Calculated properties

With r2SCAN+rVV10, we obtain for a gain peak (mostly the symmetric C-H stretch of CH2 bonded to C and Si) in the infrared difference spectrum (after less before, reacting groups only, field normal to the surface, 20 cm-1 line width) of the step Si-H* + Si(nPr)Cl3 → Si-Si(nPr)Cl2* + HCl on H–Si(100)(2×1) with one Si–H bond per dimer atom (A_cell = 1.2 nm²) (remark: not checked against measurements; this method's intensities are noisy on Si and Ge, and weak ones by twofold or more; the product may have lower forms) an IR intensity gain per cell, expressed as a single line of equal peak height of 9.5 km/mol.
Calculations on a gain peak (mostly the Si-H stretch of SiH3 bonded to O; the 3rd highest in wavenumber of 3 such) in the infrared difference spectrum (after less before, reacting groups only, field normal to the surface, 20 cm-1 line width) of the step O-H* + SiH3(NiPr2) → O-SiH3* + HNiPr2 on amorphous SiO2 with 4.1 OH per nm² (1.5 nm² cell) with r2SCAN+rVV10 (remark: not checked against measurements; one small patch, and a learned potential made the glass; the product may have lower forms) yield an IR intensity gain per cell, expressed as a single line of equal peak height of 6.2 km/mol.